First-principles data

Within r²SCAN, Au₄Mg₄Y₃ (Immm) is found to have an Y 4d projected DOS at the Fermi level (states/eV per Y atom) of 1.30 and an Au 5d projected DOS at the Fermi level (states/eV per Au atom) of 0.065. B₆Co₂₀Mn₃ (Fm3̄m) was studied in r²SCAN, where its Mn 3d projected DOS at the Fermi level (states/eV per Mn atom) equals 0.35, its Co 3d projected DOS at the Fermi level (states/eV per Co atom) equals 0.87 and its B 2p projected DOS at the Fermi level (states/eV per B atom) equals 0.27. MgPt₂Rh (Cmmm) was studied in r²SCAN, where its Rh 4d projected DOS at the Fermi level (states/eV per Rh atom) equals 1.28 and its Pt 5d projected DOS at the Fermi level (states/eV per Pt atom) equals 0.62. BaPd₂S₄Sn (I4̄2m) was studied in r²SCAN, where its Ba 5d projected DOS at the Fermi level (states/eV per Ba atom) equals 0.041, its Pd 4d projected DOS at the Fermi level (states/eV per Pd atom) equals 0.36, its Sn 5s projected DOS at the Fermi level (states/eV per Sn atom) equals 0.065, its Sn 5p projected DOS at the Fermi level (states/eV per Sn atom) equals 0.068 and its S 3p projected DOS at the Fermi level (states/eV per S atom) equals 0.15.